Calculated properties

Q: What does PBEsol + SOC + Landauer transport give for interstitial O atom at the asymmetric Σ75 interface joining (3 -4 0) and (2 -11 10) faces of fcc Ir grains, 52.2° misorientation (rank 68 among 132 sites, lowest MLIP energy first, solute density 0.9 nm⁻²) (remark: the same calculation in r2SCAN missed its lab check on pure metals' clean boundaries)?
A: The RA_doped − RA_clean is 0.079 fΩ m², the RA product is 0.690 fΩ m², the mean electron reflection probability for incidence from the (3 -4 0) grain is 57.5 %, the mean electron reflection probability for incidence from the (2 -11 10) grain is 56.9 % and the Landauer–Büttiker conductance per unit area is 0.8283 ×10¹⁵ S/m².

Q: What does ωB97M-V//r2SCAN+rVV10 with a CCSD(T) cluster correction give for the etch step (*NH)(*O)2SiF + H2O(g) → (*O)2SiF(OH)···*NH2 (H2O adding across the Si-N back bond; NH in place of one of the site's O neighbours) on hydroxylated α-cristobalite SiO2(101) surface with a single-silanol density of 4.9 OH/nm² (surface area of 1.63 nm² per cell) (remark: r2SCAN+rVV10 missed its lab check on barriers)?
A: The Ea from the adsorbed state is 1.71 eV, the apparent activation barrier relative to the separated reactants is 1.09 eV and the energy barrier for the back reaction is 1.18 eV.

Task: estimate the HISS result for a V_O–F pair near the monoclinic HfO2(001)/amorphous SiO2 heterointerface (d = 0.7 Å from interface 1 into m-HfO2) (remark: one site in one model; not checked against measurements).
Answer: fluorine binding energy (positive when bound, relative to the free atom) for a charge-conserving reaction at q = +1 6.98 eV, binding energy (positive if bound) relative to a free F atom (Fermi level at the VBM of monoclinic HfO2) 2.51 eV and binding energy (positive if bound) relative to a free F atom (Fermi level at mid-gap of monoclinic HfO2) 5.77 eV

Q: What does r2SCAN + dilute-defect thermodynamics give for Al6Re (space group Cmcm) (0.2 at.% excess Re) (remark: this method missed its lab check on diffusion in compounds; a lower path may exist; may depend on the cell's size)?
A: The Q2V,eff (∥ b, 300 °C), E_f,2V + Em,2V is 6.95 eV.

Q: What does TASK give for interstitial hydrogen close to the interface of o-Hf0.5Zr0.5O2(100) with amorphous Al2O3 (1.4 Å into the orthorhombic Hf0.5Zr0.5O2 from interface 1, bonded to 1 O + 1 Zr at charge +1, bonded to 2 Hf + 1 Zr at charge -2) (remark: one site in one model; shallow levels aren't counted)?
A: The stable charge q for EF at the VBM of orthorhombic Hf0.5Zr0.5O2 is 1 e and the stable charge state (EF at CBM of orthorhombic Hf0.5Zr0.5O2) is -1 e.

Q: What does optB86b-vdW on r2SCAN geometries give for a substitutional Bi impurity at the N site in Ta4N5 (space group No. 87) (lowest-energy inequivalent site, rich limits bounded by the elemental phases or spontaneous vacancy formation, competing compounds not considered) (remark: not checked against measurements)?
A: The heat of solution of bulk bismuth at the Ta-rich limit is 6.46 eV and the heat of solution of bulk bismuth at the N-rich limit is 8.51 eV.

Task: estimate the r2SCAN meta-GGA result for an O atom (bonded to 3 Ga; 3.12 Å from the defect) at interstitial H (charge +1; as a hydroxyl; nearest metals Ga at 2.3 Å, Ga at 2.4 Å, Ga at 2.7 Å, Ga at 2.9 Å and Ga at 3.0 Å) in non-crystalline Ga-Zn oxide of metal composition Ga:Zn = 5:1 (remark: not checked against measurements; a learned potential made the glass; without the cell's charged background, about 0.2 eV higher per unit of positive charge; with the core hole its sign may differ).
Answer: initial-state O 1s core-level binding energy shift relative to the O average in the defect-free film -0.14 eV and ΔEB(O 1s, initial state) with respect to the same site in the defect-free cell -0.15 eV

Q: What does rev-vdW-DF2 give for CH3CH2I* decomposition to CH2CH2I* and H* on the (111) face of rhodium carrying 1.9 acetylacetonate groups per square nanometer (1.57 nm² cell, acac: acetylacetonate) (remark: this method missed its lab check on clean surfaces' barriers; an adsorbed state may be short-lived)?
A: The Ea,rev (from separately adsorbed products) is 0.68 eV.

Q: What does ωB97M-V/SMD//B3LYP-D4 with 12 explicit outer waters plus a DLPNO-CCSD(T) correction found without them give for the formation of [B(C2H4NO2)(C2H5NO2)(OH)2] from [B(C2H4NO2)(OH)2] and C2H5NO2 in aqueous solution (ligand, in any protonation state: glycinate) (remark: not checked against measurements, and ωB97M-V/SMD's mean absolute error on binding constants is 2.5 log units)?
A: The log10 equilibrium constant (25 °C) is -2.2.

Q: What does GGA-PBEsol give for a CsCl-type RuAl bicrystal with Mn-for-Al substitution at its Σ5 (210)[001] symmetric tilt boundary (with 2.51 solute atoms per square nanometre)?
A: The manganese solute magnetic moment is 2.56 Bohr magnetons.

Q: What does rev-vdW-DF2 give for the S adatom on Cu(100) (1.7 S/nm², most stable site)?
A: The z(S) − z(top atoms of clean surface) is 1.42 angstrom, the distance from the sulfur atom to its nearest copper neighbor is 2.28 angstrom and the partial charge on S from Bader analysis is -0.59 e.

Task: estimate the HSE06 hybrid DFT result for a K interstitial defect in alpha-aluminum fluoride (remark: a lower state may be missing; a further charge may be stable; this method missed its lab check).
Answer: most positive thermodynamically stable charge state 1 e and lowest stable defect charge state 0.00 e

Task: estimate the r2SCAN meta-GGA result for interstitial Be in MoSi2 (space group I4/mmm).
Answer: q_Bader(Be) 1.35 e, Be site moment, m(Be) 0 Bohr magnetons, trace of the relaxation volume tensor 9.3 Å³, minimum Be-Si distance 2.02 angstrom and minimum Be-Mo distance 2.50 angstrom

Task: estimate the ωB97M-V/C-PCM//B3LYP-D4 result for aqueous HCl-assisted H2O2 oxidation of the Si-H bond of Si(GeH3)3-H, a cluster model for SiGe (3 additional explicit water molecules, 1 M preassociated etchant, single-step oxidation) (remark: this method missed its lab check).
Answer: Gibbs free energy of association of the separated reactants into the reactant complex at 25 °C 40.9 kJ/mol and relative Gibbs energy of the post-reaction complex (25 °C, separated reactants as zero) -389.5 kJ/mol

Task: estimate the PBEsol on r2SCAN geometries result for Pt migration by the interstitial mechanism in TiSi (space group Pnma) (axes b < c < a) (remark: not checked against measurements).
Answer: energy barrier for migration parallel to [010] 1.79 eV, migration energy for three-dimensional diffusion 1.95 eV, highest saddle-point energy along the Pt diffusion path relative to bulk Pt 4.71 eV, E_int − E_min, with E_int for the true interstitial and E_min for the lowest-energy form, on a host site 0.09 eV and direct interstitial hopping barrier (no intermediate substitutional configuration) 1.70 eV

Q: What does RPBE//r2SCAN+rVV10 give for the etch step *TaO + *Cl → TaOCl(g) (the Ta is an adatom, and takes Cl from the terrace) on Ta(110) with 4.9 Cl per nm² on its terrace (1.23 nm² cell) (remark: not checked against measurements; a higher saddle may lie on the way; its electronic state is in doubt; other bonds change too)?
A: The barrier height is 0.18 eV.

Task: estimate the HISS result for a V_O–2H complex near the interface of SiO2 on the polar GaN faces (depth 2.5 Å in a-SiO2 from interface 1 with the Ga face (0001) of GaN) (remark: one site in one model; the defect moves or rebonds away from this site; not checked against measurements).
Answer: E_bind(2 H) referenced to free atoms, positive for binding, q = +2 for both initial and final states 5.75 eV and Eb relative to 2 isolated H atoms (Eb > 0 if bound), EF at midgap of GaN 5.75 eV

Q: What does r2SCAN meta-GGA give for H_O-doped Zn2SnO4 (P4122) at 1.56% O-site occupancy, 7.7×10²⁰ cm⁻³ (q = 0 dopants repeated periodically, site bonded to 3 Zn and 1 Sn, r2SCAN lattice constants of the undoped host, site point group 1, spin-orbit omitted) (remark: not checked against measurements)?
A: The number of conduction-band electrons per donor is 1.

Q: What does r2SCAN ΔSCF on r2SCAN+rVV10 geometries give for a surface Ru atom (bonded to H and 9 Ru, and to Ru of the adsorbate; 1.2 Å below the adsorbate-free surface's top heavy atom) beside intact adsorbed (benzene)(1,3-cyclohexadiene)ruthenium on Ru(0001), with a quarter layer of O in hcp hollows (2×2) (coverage 0.99 per nm²) (remark: its lab check passed, but had no case like this; partly dissociated, with a bond stretched by over 18%; at best metastable, as a reacted form is lower)?
A: The Ru 3d5/2 core-level binding energy (CLBE, Fermi-level reference, aligned to one measured peak) is 279.50 eV, the ruthenium 3d5/2 core-electron binding energy shift (ΔCEBE) from the same level in the substrate is -0.50 eV, the Ru 3d5/2 CLS in the initial-state approximation, relative to the substrate peak is -0.46 eV and the core-hole screening contribution to the Ru 3d5/2 BE shift relative to the substrate signal is -0.04 eV.

Task: estimate the r2SCAN meta-GGA result for an O atom (bonded to 1 In and 3 Zn; 3.37 Å from the defect) at an O vacancy (charge 0; the missing O was bonded to 1 In and 3 Zn; nearest metals Zn at 1.5 Å, Zn at 1.5 Å, In at 2.1 Å, Zn at 2.5 Å and Zn at 3.0 Å) in non-crystalline In-Zn oxide of metal composition In:Zn = 1:3 (remark: not checked against measurements; a learned potential made the glass; it may ionize in a larger cell; with the core hole its sign may differ).
Answer: initial-state O 1s core-level binding energy shift relative to the O average in the defect-free film -0.02 eV and ΔEB(O 1s, initial state) with respect to the same site in the defect-free cell 0.03 eV

Q: What does r2SCAN on r2SCAN+rVV10 geometries give for hexagonal 2H-WSe2 (P63/mmc) with W sites 4.17% occupied by Ru (6.7×10²⁰ dopants/cm³) (layered bulk, q = 0 dopants in a periodic supercell, cell fixed at the host r2SCAN+rVV10 lattice, dopant site mm2, spin-orbit coupling not included) (remark: not checked against measurements; another form is close in energy, and other methods may prefer it)?
A: The calculated lowest in-gap impurity band centre, E − E_VBM is 0.52 eV, the calculated E_min(IB) − E_VBM for the lowest in-gap impurity band is 0.42 eV, the calculated top of the lowest impurity-state band in the gap above the valence band maximum is 0.57 eV, the filling of the lowest impurity band in the gap is 100 %, the Ru site-projected fraction of the lowest impurity band in the gap is 20 % and the share of the lowest impurity band in the gap residing on Ru's neighboring atoms is 12 %.

Task: estimate the r2SCAN+rVV10 on r2SCAN geometries result for one impact of a neutral 35 eV Ar atom on clean (100) surface of TiN (incident along the normal, aimed at a point 0.1 Å from the highest Ti atom, on a line that passes 0.10 Å from Ti 0.2 Å below the top and 0.10 Å from N 2.2 Å below the top, slab at 0 K, at the moment of the greatest force on the projectile) (remark: not checked against measurements; one trajectory, not a mean).
Answer: system potential energy measured from that of the unperturbed target and the free projectile 21.29 eV

Q: What does HSE06 hybrid DFT give for a substitutional Ga impurity at the Hf site next to a substitutional La impurity at the Hf site in ordered Hf0.5Zr0.5O2 (space group No. 7) (polar orthorhombic phase, Hf and Zr in alternate (001) planes, charge -1, spin 1/2, about C1 symmetry, nucleus: Zr with 7 O at 2.05 to 2.32 Å, 2.15 Å from the atom with the most spin) (remark: this charge is never the stable one; the isotropic part is numerically unsure by about 3 MHz; the isotropic part lacks core polarization)?
A: The isotropic component of the ⁹¹Zr hyperfine tensor is -7.16 MHz.

Q: What does HSE06 hybrid DFT give for C on N's site next to Ge on Al's site in wurtzite AlN (space group P63mc) (charge -1, spin 1/2, about Cs symmetry, nucleus: Ge with 1 C at 1.91 Å and 3 N at 2.02 to 2.05 Å, part of the defect and with the most spin) (remark: this charge is never the stable one; the isotropic part lacks core polarization)?
A: The smallest-magnitude principal value of the ⁷³Ge hyperfine tensor is -494 MHz, the germanium-73 hyperfine tensor eigenvalue with the middle absolute value is -495 MHz and the ⁷³Ge principal hyperfine coupling constant (largest in magnitude) is -525 MHz.